Computed values

1. Li2CrF6 (space group P42/mnm): PET-OMat-S (machine-learned potential) single-crystal elastic constant C44 18.73 GPa